DFT results

r2SCAN+rVV10 run on film of rutile RuO2(110) on rutile IrO2(110) finished: interfacial work of separation = 3.81 J/m², minimum interfacial distance = 1.93 angstrom, work function of RuO2 minus that of IrO2 = -0.563 eV
r2SCAN+rVV10 run on film of cubic CaS(100) on cubic Si(100), fit 3 finished: interfacial work of separation = 0.749 J/m², minimum interfacial distance = 2.33 angstrom, interfacial dipole energy = -1.93 eV
r2SCAN+rVV10 run on film of rhombohedral SnSb2Te4(0001) on orthorhombic BaGeO3(001) finished: interfacial work of separation = 0.277 J/m², minimum interfacial distance = 3.10 angstrom, interfacial dipole energy = 0.327 eV
r2SCAN+rVV10 run on film of tetragonal WSi2(001) on orthorhombic Ca3AsN(001), fit 2 (remark: this method failed a lab check: work of separation) finished: interfacial work of separation = 1.17 J/m²
r2SCAN+rVV10 run on I4/mmm CaO2(001) on Fm-3m CaO(100) finished: interfacial work of separation = 1.19 J/m², minimum interfacial distance = 2.26 angstrom, interfacial dipole energy = 1.47 eV
r2SCAN+rVV10 run on C2/m AlNbO4(20-1) on Fm-3m CaF2(110) finished: interfacial work of separation = 0.457 J/m², minimum interfacial distance = 2.18 angstrom, interfacial dipole energy = 1.20 eV
r2SCAN+rVV10 run on film of cubic TiN(100) on monoclinic VS4(010) (remark: this method failed a lab check: work of separation) finished: interfacial work of separation = 0.534 J/m²
r2SCAN+rVV10 run on film of cubic PtAl(100) on cubic FeNi3(100) finished: interfacial work of separation = 3.84 J/m², minimum interfacial distance = 2.35 angstrom, work function of PtAl minus that of FeNi3 = -0.164 eV
r2SCAN+rVV10 run on P-3m1 HfSe2(0001) on P63mc GaN(0001)A finished: interfacial work of separation = 0.853 J/m², minimum interfacial distance = 1.88 angstrom, interfacial dipole energy = 0.800 eV
r2SCAN+rVV10 run on P-3m1 La2O3(01-11) on P-1 HfZrO4(001) [baddeleyite (001)] finished: interfacial work of separation = 2.05 J/m², minimum interfacial distance = 2.01 angstrom, interfacial dipole energy = -1.54 eV
r2SCAN+rVV10 run on F-43m SiC(110) on Fm-3m NaF(100) finished: interfacial work of separation = 0.695 J/m², minimum interfacial distance = 1.70 angstrom, interfacial dipole energy = 2.32 eV
r2SCAN+rVV10 run on film of orthorhombic Sr2PdO3(001) on monoclinic SrNb2O6(010) finished: interfacial work of separation = 1.14 J/m², minimum interfacial distance = 2.11 angstrom, interfacial dipole energy = -2.02 eV
r2SCAN+rVV10 run on film of hexagonal Re(10-11) on tetragonal ZnGeP2(110) (remark: this method failed a lab check: work of separation) finished: interfacial work of separation = 3.74 J/m²
r2SCAN+rVV10 run on film of trigonal Si3N4(10-10) on cubic SrTiO3(100), fit 2 finished: interfacial work of separation = 2.01 J/m², minimum interfacial distance = 1.63 angstrom, interfacial dipole energy = 3.40 eV
r2SCAN+rVV10 run on film of orthorhombic SrSnO3(010) on cubic Ge(100) finished: interfacial work of separation = 1.48 J/m², minimum interfacial distance = 1.84 angstrom, interfacial dipole energy = -0.537 eV
r2SCAN+rVV10 run on bilayer ThNI finished: work of adhesion = 0.275 J/m², interlayer shear force constant per unit area = 17.7 GPa/nm, interlayer gap between outermost atomic planes = 3.06 angstrom
r2SCAN+rVV10 run on film of tetragonal SrS2(112) on hexagonal WSe2(0001) finished: interfacial work of separation = 0.408 J/m², minimum interfacial distance = 2.97 angstrom, interfacial dipole energy = -0.134 eV
r2SCAN+rVV10 run on film of cubic Co2MnSi(110) on cubic ScAl3(110) finished: interfacial work of separation = 3.58 J/m², minimum interfacial distance = 2.35 angstrom, work function of Co2MnSi minus that of ScAl3 = 0.619 eV
r2SCAN+rVV10 run on film of cubic RbI(100) on tetragonal Ga2AsP(100) [zincblende (110)] finished: interfacial work of separation = 0.231 J/m², minimum interfacial distance = 2.76 angstrom, interfacial dipole energy = -0.792 eV
r2SCAN+rVV10 run on film of AlB2-type YSi2(10-10) on orthorhombic Ag2SO4(011) (remark: this method failed a lab check: work of separation) finished: interfacial work of separation = 1.32 J/m²
r2SCAN+rVV10 run on film of hexagonal MoSe2(0001) on γ-Bi2MoO6(100) finished: interfacial work of separation = 0.347 J/m², minimum interfacial distance = 2.98 angstrom, interfacial dipole energy = -0.375 eV
r2SCAN+rVV10 run on fluorite-type BaF2(111)–Au(001) interface (remark: this method failed a lab check: a work of adhesion's change between two substrates) finished: interfacial work of separation = 0.470 J/m², Wad (capped at 2γ_metal) = 0.465 J/m², contact angle = 132 degrees
r2SCAN+rVV10 run on film of CsCl-type TbZn(110) on cubic TiW(110) [bcc (110)] finished: interfacial work of separation = 3.09 J/m², minimum interfacial distance = 2.72 angstrom, work function of TbZn minus that of TiW = -1.09 eV
r2SCAN+rVV10 run on film of hexagonal CdS(10-10) on monoclinic GeS2(001) finished: interfacial work of separation = 0.234 J/m², minimum interfacial distance = 2.98 angstrom, interfacial dipole energy = 0.441 eV
r2SCAN+rVV10 run on film of cubic Sc3InN(100) on monoclinic Ag2SiS3(001) (remark: this method failed a lab check: work of separation) finished: interfacial work of separation = 2.32 J/m²
r2SCAN+rVV10 run on scheelite-type BaWO4(001)–Au(111) interface (remark: this method failed a lab check: a work of adhesion's change between two substrates) finished: interfacial work of separation = 0.490 J/m², Wad (capped at 2γ_metal) = 0.492 J/m², contact angle = 127 degrees
r2SCAN+rVV10 run on film of cubic NaCl(100) on cubic BaO(100) finished: interfacial work of separation = 0.564 J/m², minimum interfacial distance = 2.79 angstrom, interfacial dipole energy = 1.41 eV
r2SCAN+rVV10 run on film of fcc Cu(100) on rock-salt LiF(100) (remark: this method failed a lab check: work of separation) finished: interfacial work of separation = 0.383 J/m²
r2SCAN+rVV10 run on film of cubic LaAlO3(100) on tetragonal BiOF(001) finished: interfacial work of separation = 1.80 J/m², minimum interfacial distance = 1.83 angstrom, interfacial dipole energy = 0.502 eV
r2SCAN+rVV10 run on film of rhombohedral MoS2(0001) on hexagonal CdSe(10-10) finished: interfacial work of separation = 0.262 J/m², minimum interfacial distance = 3.32 angstrom, interfacial dipole energy = -0.118 eV
r2SCAN+rVV10 run on film of cubic Sr3SnO(110) on fcc Au(111) finished: interfacial work of separation = 1.46 J/m², minimum interfacial distance = 2.68 angstrom, work function of Sr3SnO minus that of Au = -3.36 eV
r2SCAN+rVV10 run on I41/amd TiO2(101) on Pnma MoO3(100), fit 2 finished: interfacial work of separation = 0.319 J/m², minimum interfacial distance = 2.39 angstrom, interfacial dipole energy = 0.635 eV